Computed values

Formula  Case  Method  Remark  E_seg at the most stable site (reference: most stable site in bulk Mo, negative = bound) [eV]
F at the Σ13(510)[001] symmetric tilt GB in bcc Mo  GB solute coverage = 1.32 atoms nm⁻²  DFT (r2SCAN)  this method missed its lab check  -2.95